formula; space group; case; theory; remark; surface energy σ [J m-2]
Y2Sc3N5; Immm; (0 1 0) surface plane, 9.3 Å thin film; optB88-vdW; doubtful: it includes the strain energy of another functional's geometry; 1.30
Sc2Nb2AuAg; Cm; (0 1 0) surface plane, 4.5 Å thin film; GGA-PBE; -; 1.54
BaCaSi4; C222_1; (1 1 0) surface plane, 6.5 Å thin film; WC; doubtful: it includes the strain energy of another functional's geometry; 0.80
TiCo6Ge6; P6/mmm; (10-11) surface plane, 11.4 Å thin film; GGA-PBE; -; 1.50
tetrataenite (NiFe); -; (1 1 0) surface plane, 10.7 Å thin film; DFT-LDA; doubtful: it includes the strain energy of another functional's geometry; 2.99
TaTiRu2; P4/mmm; (110) surface, 8.7 Å film; GGA-PBE; doubtful: it includes the strain energy of another functional's geometry; 2.19
HfOS; P213; (001) surface, 5.7 Å film; SevenNet-0 (machine-learned potential); -; 1.17
Cd5Se2Te3; I-4m2; (1 0 0) surface plane, 4.5 Å thin film; GGA-PBEsol; -; 0.25